At the LDA level, Ru4Ir4Ni (space group I4/mmm) (remark: doubtful: it includes the strain energy of another functional's geometry) shows a formation energy per atom of 0.01 eV per atom. At the HSE06 level, ScAgGe (space group P-6m2) (remark: doubtful: it includes the strain energy of another functional's geometry) shows a formation energy per atom of -0.50 eV per atom. According to HSE06, Cu2GeSeS2 (space group Cc) has a formation energy per atom of -0.40 eV per atom. At the LDA level, Cs2HfCl5I (space group I4mm) (remark: doubtful: it includes the strain energy of another functional's geometry) shows a formation energy per atom of -2.11 eV per atom. At the r²SCAN+D3(BJ) level, In2GaBP4 (space group Pmm2) (remark: doubtful: it includes the strain energy of another functional's geometry) shows a formation energy per atom of -0.21 eV per atom. At the PBEsol level, La3Y2Sc4Ga6 (space group F222) shows a formation energy per atom of -0.48 eV per atom. According to optPBE-vdW, TiSn2TaS8 (space group P2/m) has a formation energy per atom of -0.88 eV per atom. According to vdW-DF-cx, ordered Mg0.5Zn0.5Ga2Se3Te (space group C2) (remark: doubtful: it includes the strain energy of another functional's geometry) has a formation energy per atom of -0.57 eV per atom. At the r²SCAN+D3(BJ) level, a sheet of In3Se4 (space group R-3m) (1 layer) shows a formation energy per atom of -0.63 eV per atom. At the PET-MAD-S 1.6 (machine-learned potential) level, ThCr2Si2-type BaRh2As2 (space group I4/mmm) shows a formation energy per atom of -0.95 eV per atom. According to r2SCAN, SrYAgSSe2 (space group Cmcm) has a formation energy per atom of -1.80 eV per atom. At the PBEsol level, BaPdAgZn (space group R3m) shows a formation energy per atom of -0.38 eV per atom. According to LDA, ordered Sr2.5Ca0.5Sn5 (space group Amm2) (remark: doubtful: it includes the strain energy of another functional's geometry) has a formation energy per atom of -0.63 eV per atom. According to PBEsol, La6AlCrO2 (space group Fm-3m) has a formation energy per atom of -1.13 eV per atom. At the r2SCAN level, CoVO4 (space group C2/m) shows a formation energy per atom of -1.99 eV per atom. At the r2SCAN level, Pt10CuAg (space group Cm) shows a formation energy per atom of 0.03 eV per atom. At the PET-MAD-S 1.6 (machine-learned potential) level, TaSeS (space group Cm) (remark: doubtful: it includes the strain energy of another functional's geometry) shows a formation energy per atom of -1.05 eV per atom. At the r2SCAN level, Ba8SbAs3H4 (space group I4mm) shows a formation energy per atom of -1.08 eV per atom. At the r²SCAN+D3(BJ) level, Pt5PdTe9S3 (space group Cm) shows a formation energy per atom of -0.38 eV per atom. According to PBEsol, Ti7VCN7 (space group R3m) has a formation energy per atom of -1.71 eV per atom. According to PET-OMat-S (machine-learned potential), TaTi3Cu6Ga2 (space group Cm) has a formation energy per atom of -0.06 eV per atom. According to vdW-DF3-opt1, La3NPSb (space group P2_1/m) (remark: doubtful: it includes the strain energy of another functional's geometry) has a formation energy per atom of -1.39 eV per atom. At the PET-MAD-S 1.6 (machine-learned potential) level, YAsS (space group Pnma) shows a formation energy per atom of -1.83 eV per atom. According to vdW-DF-cx, Zr2SbP (space group P63/mmc) (remark: doubtful: it includes the strain energy of another functional's geometry) has a formation energy per atom of -1.22 eV per atom. At the PET-MAD-S 1.6 (machine-learned potential) level, ordered CuAlSTe0.5Se0.5 (space group Pm) shows a formation energy per atom of -0.71 eV per atom. At the PBEsol level, VIr2Al8 (space group Immm) shows a formation energy per atom of -0.55 eV per atom. At the rMS-RPBEl level, ordered Zr2CuAuAl0.5Ga1.5 (space group Cmm2) (remark: doubtful: it includes the strain energy of another functional's geometry) shows a formation energy per atom of -0.53 eV per atom. According to PBEsol, Fe2Pt2Pd5 (space group C2/m) has a formation energy per atom of -0.10 eV per atom. According to vdW-DF-cx, K2AuI3Br2 (space group P-1) (remark: doubtful: it includes the strain energy of another functional's geometry) has a formation energy per atom of -1.19 eV per atom. According to PET-OMAD-S (machine-learned potential), BaIn2Ga (space group Amm2) has a formation energy per atom of -0.38 eV per atom. According to PET-OMat-S (machine-learned potential), AlB2-type tantalum diboride has a formation energy per atom of -0.64 eV per atom. When it is measured, the formation enthalpy is -209.3 kJ/mol, or -0.7231 eV/atom (hexagonal). According to vdW-DF-C09, LaIrAl (space group P-62m) (remark: doubtful: it includes the strain energy of another functional's geometry) has a formation energy per atom of -0.76 eV per atom.